At the optB88-vdW//rev-vdW-DF2 level, the reaction CH3CH(CH3)OH* → CH3C(CH3)OH* + H* on Ru(0001) precovered with 1.3 PhEt per nm² (1.59 nm² cell, PhEt: ethylbenzene) (remark: the same calculation in rev-vdW-DF2 missed its lab check on clean surfaces' barriers; any barrier to entering the layer is left out) shows an energy of the transition state relative to the gas-phase reactant of -0.01 eV. According to optB88-vdW//rev-vdW-DF2, N2H4* → 2 NH2* on Ir(211) with 1.6 EtCp/nm² preadsorbed (periodic surface cell of 1.82 square nanometres) (remark: the same calculation in rev-vdW-DF2 missed its lab check on clean surfaces' barriers; any barrier to entering the layer is left out) has an energy of the transition state relative to the gas-phase reactant of -1.45 eV.